Task: estimate the r²SCAN result for BaAg2InSn in Imm2.
Answer: theoretical density 7.132 g/cm^3, avg. NN distance r_NN 2.953 Å, a-axis length 4.830 Å, lattice constant b 4.936 Å, unit-cell parameter c 11.46 Å and average nearest-neighbor distance at the 5-coordinate In site 2.861 Å

Task: estimate the PBEsol result for Rb2LiTlI4 in P2/m.
Answer: bulk elastic modulus 15 GPa

Q: What does PBEsol give for Co7Al in Fm-3m?
A: The volume per atom is 11 A^3/atom.

Task: estimate the r²SCAN result for RbFeSe2 in C2/c (+0.8% (010) biaxial strain).
Answer: volume per atom 31 A^3/atom

Q: What does r²SCAN give for Co2ZnSn in Fm-3m (+2.4% biaxial strain in the (110) plane, other dimensions held)?
A: The magnetic moment per atom is 0.4 μ_B/atom.

When MgGeP2 (sphalerite, F-43m) is measured, the density is 2.92 g/cm³ (298 K, X-ray).
Q: What does r²SCAN give for chalcopyrite MgGeP2?
A: The a-axis length is 5.765 Å, the unit-cell parameter c is 10.62 Å, the theoretical density is 2.991 g/cm^3 and the avg. NN distance r_NN is 2.384 Å.

Task: estimate the DD-r2SCANH result for CuAu-ordered Ga0.5Al0.5As in P-4m2.
Answer: calculated E_g^dir 1.968 eV

Task: estimate the HSE03 result for Sr2Mg2Ag2Si3Ge in C2.
Answer: volume per atom 21 A^3/atom

Task: estimate the PBEsol result for YRu2P2 in I4/mmm.
Answer: ρ × λ parallel to the c axis 11.51 10⁻¹⁶ Ω m²

Task: estimate the PBEsol result for SrAlPdGe2 in I-4m2.
Answer: density of states within about 0.2 eV of the Fermi energy 0.244 states/eV per atom, Drude ħω_p (rms average over x, y and z) 4.265 eV, unscreened plasma energy in the basal plane 4.582 eV, Drude plasma energy ħω_p along the c axis 3.545 eV, orientation-averaged ρλ product 20.28 10⁻¹⁶ Ω m² and product of resistivity and electron mean free path in the ab plane 18.02 10⁻¹⁶ Ω m²

Task: estimate the r²SCAN result for ZrTiPd2Cu2Al2 in P-4m2.
Answer: room-temperature resistivity 46 uOhm cm

Task: estimate the rVV10 result for TlBr2I in C2/m.
Answer: directionally averaged hole effective mass (harmonic mean) 1.161 m_0, polycrystalline shear modulus in the Voigt-Reuss-Hill approximation 5.41 GPa, modulus of elasticity (Hill average) 14.50 GPa, ν_VRH 0.339 and longitudinal sound velocity v_l (polycrystalline) 1.988 km/s